Simulation summary

Crystal; Case; Method; Result
the second transition state in the aqueous cleavage of the Ge-O bond of Ge(OH)3-OSiH3 (a cluster model of SiGe's oxide) by water (helped by NH3); "3 further explicit waters, etchant at 1 mol/L, associative path; at this point: Ge-O breaks"; B3LYP-D4/C-PCM; "Ge-O distance (bond to the leaving group) 2.543 Å; magnitude of the imaginary frequency 75 cm-1"
the first intermediate in the aqueous cleavage of the Ge-O bond of Ge(OH)3-OH by F⁻; "3 further explicit waters, etchant at 1 mol/L, associative path; at this point: adduct"; B3LYP-D4/C-PCM; "Ge-O distance (bond to the leaving group) 1.859 Å; Ge-F distance (new bond) 1.903 Å; angle between the new bond and the bond to the leaving group 177 degrees"
gaseous Ge(dmamp); name: (1-dimethylamino-2-methyl-2-propoxo)germanium; ωB97X-D3(BJ); "Ge-O distance 1.844 Å; Ge-N distance 2.216 Å; N-Ge-O angle 83 degrees"
the third intermediate in the aqueous cleavage of the Ge-O bond of GeF3-OSiH3 (a cluster model of SiGe's oxide) by HCl; "3 further explicit waters, etchant at 1 mol/L, its parts already together, associative path; at this point: adduct"; B3LYP-D4/C-PCM; "Ge-O distance (bond to the leaving group) 1.976 Å; Ge-Cl distance (new bond) 2.243 Å; angle between the new bond and the bond to the leaving group 92 degrees"
third transition state in the aqueous cleavage of the Ge-O bond of Ge(OH)2F-OSiH3 (a cluster model of SiGe's oxide) by acid hydrolysis with H3O⁺; "3 further explicit waters, etchant at 1 mol/L, associative path; at this point: Ge-O breaks"; B3LYP-D4/C-PCM; "Ge-O distance (bond to the leaving group) 2.773 Å; magnitude of the imaginary frequency 49 cm-1"
second transition structure along the aqueous pathway for H₃O⁺-assisted Ge–O scission by HF in GeO₂ modeled as a Ge(OH)F₂-OGe(OH)₃ cluster; "3 further explicit waters, etchant at 1 mol/L, its parts already together, associative path; at this point: Ge-O forms"; B3LYP-D4/C-PCM; "Ge-O distance (bond to the leaving group) 1.831 Å; magnitude of the imaginary frequency 77 cm-1; Ge-O distance (forming bond) 3.156 Å; angle between the forming bond and the bond to the leaving group 70 degrees"
second transition state in the aqueous cleavage of the Ge-O bond of Ge(OH)3-OSi(OH)3 (a cluster model of SiGe's oxide) by H3PO4; "3 further explicit waters, etchant at 1 mol/L, associative path; at this point: H transfer"; B3LYP-D4/C-PCM; "Ge-O distance (bond to the leaving group) 2.012 Å; magnitude of the imaginary frequency 534 cm-1"
TS1 for Ge-O hydrolysis of GeCl₂(OH)-OGeH₃ (GeO₂ cluster model) in water; "3 further explicit waters, in pure water, associative path; at this point: Ge-O forms"; B3LYP-D4/C-PCM; "Ge-O distance (bond to the leaving group) 1.754 Å; magnitude of the imaginary frequency 63 cm-1; Ge-O distance (forming bond) 2.552 Å; angle between the forming bond and the bond to the leaving group 79 degrees"